Simulation summary

We ran r2SCAN+rVV10 on cubic RuAl (100) on a tetragonal Cu2CdGeSe4 (001) substrate and found that its shortest distance across is 2.41 Å and its interface dipole is -0.00115 eV.

When PdGe deposited on GaSb (100) is calculated with r2SCAN with HSE06 band edges (remark: this method failed a lab check: a barrier's change between two contacts on one III–V crystal; this method failed a lab check: a barrier's change between two nitrides or other such compounds on Si or Ge), the electron barrier is 0.396 eV and the hole barrier is 0.142 eV.

When PbRe2O6 (R-3m) is calculated with r2SCAN, the shear modulus is 69 GPa and the Young's modulus is 174 GPa.

We ran r2SCAN+rVV10 on orthorhombic MoO3 (100) on a cubic SrTe (100) substrate and found that its work of separation is 0.590 J/m², its shortest distance across is 2.48 Å and its interface dipole is 2.49 eV.

We ran r2SCAN+rVV10 on the BN/WTe2 vdW heterojunction and found that its binding energy is 16.4 meV/Å², its spacing is 3.73 Å and its interface dipole is -0.168 eV.

We ran r2SCAN+rVV10 with HSE06 band edges on orthorhombic LaInO3 (001) contacted by orthorhombic PtGe2 (110) (remark: this method failed a lab check: a barrier's change between two metals on one substrate) and found that its electron barrier is 1.80 eV and its hole barrier is 2.55 eV.

When cubic ZnS (110) on a cubic Cs2SnCl6 (110) substrate is calculated with r2SCAN+rVV10, the work of separation is 0.314 J/m², the shortest distance across is 2.56 Å and the interface dipole is 0.968 eV.

We ran HSE06 + SOC on GaAs/Al0.6875Ga0.3125As0.375P0.625 on GaAs(001) and found that its electron barrier from the first layer into the second is -0.0241 eV, its hole barrier from the first layer into the second is 0.580 eV, its theoretical first layer's gap is 1.30 eV and its theoretical second layer's gap is 1.86 eV.

When fcc Pd (100) on a tetragonal ZnSnP2 (110) substrate, coincidence cell 4 is calculated with r2SCAN+rVV10 (remark: this method failed a lab check: work of separation), the work of separation is 3.20 J/m².

When BaSn0.25Ti0.75O3/SrSnO3 on BaSn0.25Ti0.75O3(001) is calculated with a dielectric-dependent hybrid + SOC (remark: this method failed a lab check: barrier for electrons), the electron barrier from the first layer into the second is 0.223 eV.

We ran r2SCAN+rVV10 on orthorhombic BaPd (010) on a monoclinic ZrO2 (110) substrate and found that its shortest distance across is 2.59 Å and its interface dipole is -0.444 eV.

When P63/mmc TaS2(0001) on I41/a CaWO4(101) is calculated with r2SCAN+rVV10, the shortest distance across is 2.85 Å and the interface dipole is 0.117 eV.

When the CH/CdI2 vdW heterojunction is calculated with r2SCAN+rVV10 with HSE06 band edges, the electron barrier from the lower sheet into the upper is 2.50 eV.

We ran r2SCAN+rVV10 with HSE06 band edges on P63/mmc LaSeF(10-10) on Pnma LaYO3(001) and found that its valence offset (film less substrate) is 0.448 eV and its conduction offset (film less substrate) is -3.46 eV.

When R-3c LaAlO3(11-20) on Pm-3m SrTiO3(110), fit 2 is calculated with r2SCAN+rVV10, the work of separation is 3.44 J/m², the shortest distance across is 1.90 Å and the interface dipole is 0.00460 eV.

We ran r2SCAN+rVV10 on rhombohedral NaErS2 (0001) on a wurtz-stannite AgCd2GaS4 (010) substrate and found that its work of separation is 0.649 J/m², its shortest distance across is 2.73 Å and its interface dipole is -3.14 eV.

We ran r2SCAN+rVV10 on orthorhombic CsO (011) on a rhombohedral Al2O3 (01-12) substrate, coincidence cell 3 and found that its work of separation is 0.260 J/m², its shortest distance across is 3.23 Å and its interface dipole is -0.233 eV.

When orthorhombic BaI2 (100) on a tetragonal SrMoO4 (001) substrate is calculated with r2SCAN+rVV10, the work of separation is 0.420 J/m², the shortest distance across is 2.84 Å and the interface dipole is 1.08 eV.

We ran r2SCAN+rVV10 with HSE06 band edges on the monolayer MoS2/ZrC (100) interface (remark: this method failed a lab check: a barrier's change between two contacts, against spectra) and found that its electron barrier is 0.184 eV and its hole barrier is 1.89 eV.

When orthorhombic YSi (010) on a cubic Ir (110) substrate is calculated with r2SCAN+rVV10, the work of separation is 4.97 J/m², the shortest distance across is 2.45 Å and the contact potential is -2.53 eV.

When P4/nmm SnO(001) on I41/a AgTcO4(001) is calculated with r2SCAN+rVV10, the work of separation is 0.564 J/m², the shortest distance across is 2.89 Å and the interface dipole is -1.58 eV.

We ran r2SCAN on MnYC2 (Cmcm, No. 63) (partner: Al(111), face: (0 0 1)) and found that its work of adhesion to Al(111) by r2SCAN is 2.57 J/m².

We ran r2SCAN+rVV10 on Fm-3m PbS(100) on Fm-3m AgBr(100) and found that its work of separation is 0.743 J/m², its shortest distance across is 2.64 Å and its interface dipole is -1.09 eV.

When TiTl on amorphous HfO2 is calculated with r2SCAN (remark: a learned potential made the glass; this method failed a lab check: effective work function on HfO₂), the effective work function is 3.72 eV.